Simulation summary

We ran LAK with a full core hole on r²SCAN geometries on an O atom (neighbours Ga at 1.83 Å (which has 5 O), In at 2.05 Å (5 O), In at 2.12 Å (5 O)) in amorphous In-Ga oxide (In:Ga = 1:1) (defect-free, quenched sample 4, 1 eV broadening, energy scale calibrated to ZnO's measured peak) (remark: such values missed their lab check; a learned potential made the glass) and found that its rising-edge energy at 0.25 Mb in the O K-edge absorption spectrum is 532.06 eV, its O K-edge XAS centroid (528–548 eV) is 538.51 eV, its energy of the 1st of 2 peaks in the oxygen K-edge X-ray absorption spectrum is 534.3 eV and its photon energy of O K-edge absorption peak 2 of 2 is 537.7 eV.

We ran r²SCAN with a full core hole on an O atom (neighbours Ga at 1.91 Å (which has 5 O), Ga at 1.93 Å (5 O), In at 2.13 Å (5 O); 3.03 Å from the defect) at an O vacancy (charge 0; the missing O was bonded to 1 In and 2 Ga; nearest metals Ga at 2.0 Å, In at 2.0 Å, Ga at 2.7 Å, Ga at 3.2 Å and In at 3.5 Å) in amorphous indium-gallium oxide (3:1 In:Ga) (spectral broadening 1 eV, measured ZnO peak used as the energy calibration standard) (remark: such values missed their lab check; a learned potential made the glass) and found that its rising-edge energy at 0.25 Mb in the O K-edge absorption spectrum is 531.90 eV, its O K-edge XAS centroid (528–548 eV) is 538.95 eV, its energy of the 1st of 3 peaks in the oxygen K-edge X-ray absorption spectrum is 533.9 eV, its photon energy of O K-edge absorption peak 2 of 3 is 541.0 eV and its energy of the 3rd of 3 peaks in the O K-edge XAS spectrum is 546.3 eV.